Calculated properties

Calculations on Pb_{In} (site 2 of 2) in Al1 Ga3 In2 N6 (P3m1, #156) (1 out of 8) with PET-OMat-S (machine-learned potential) yield an energy of substitution of 2.0 eV.
With PBE+D3(BJ), we obtain for a sheet of ordered GaSe₀.₅S₀.₅ (P3m1, #156) (2 layers thick) an average nearest-neighbor distance ⟨dNN⟩ of 2.419 Å, a separation of the outermost nuclei along the surface normal of 12.52 Å and an average interlayer spacing of 7.696 Å.
With DFT (LDA), we obtain for Si3C (Fmm2) a DOS near EF (about ±0.4 eV) of 0.243 states/eV per atom, a highest zone-center phonon frequency of the computed cell of 719.1 1/cm and a mixing enthalpy (reference states: Si and C, both in space group I4/mmm) of 108.2 meV atom⁻¹.
With DFT (LDA), we obtain for a sheet of ordered Hf₀.₈Ti₀.₂S₂ (C2/m, #12) (2 layers thick) a calculated Eg of 0.5 eV.
Calculations on Al6 N1 P5 (P31m, #157) with PET-MAD-S 1.6 (machine-learned potential) yield an elastic stiffness coefficient c44 of 47.40 GPa, a Poisson's ratio (Voigt–Reuss–Hill average) of 0.256, a Vickers hardness HV from an empirical formula of 8.472 GPa, a polycrystalline longitudinal elastic wave velocity vl of 8.306 km/s, a vt (polycrystal) of 4.758 km/s and an elastic Debye temperature θD of 595.4 K.
Calculations on the (1 0 0) facet of K1 Li2 P1 S4 (I4̄2m, #121) (6.5 Å thick film) with DFT (PBE) yield a surface formation energy of 0.2 J/m2.
With DFT (PBEsol), we obtain for the (0 0 1) facet of MnP-type palladium monosilicide (Pnma, #62) (12.1 Å thick film) a calculated Eg of 0.0 eV. Measurements on bulk PdSi (B31, Pnma) find a band gap of 0 eV (a metal, no gap).
With DFT (PBEsol), we obtain for the (1 0 0) facet of C1 Ge2 Si2 Sn1 (Imm2, #44) (3.6 Å thick film) a surface formation energy of 0.7 J/m2.